First-principles data

| Compound | Space group | Theory | Result |
|---|---|---|---|
| C18H6Ag2N14 | P21/c | r2SCAN+rVV10 | average Bader volume of Ag 19.3 Å3; average Bader volume of C 9.3 Å3; average Bader volume of N 16.0 Å3; average Bader volume of H 5.9 Å3 |
| CsScUSe5 | Cmcm | r2SCAN+rVV10 | average Bader volume of Cs 35.7 Å3; average Bader volume of Sc 10.8 Å3; average Bader volume of U 19.7 Å3; average Bader volume of Se 32.7 Å3 |
| Fe2PdPt9 | P4/mmm | r²SCAN | average Bader volume of Fe 9.4 Å3; average Bader volume of Pd 13.7 Å3; average Bader volume of Pt 16.2 Å3 |
| NaAg2TcBr8 | P2/m | r2SCAN+rVV10 | average Bader volume of Na 9.1 Å3; average Bader volume of Ag 19.2 Å3; average Bader volume of Tc 13.8 Å3; average Bader volume of Br 33.2 Å3 |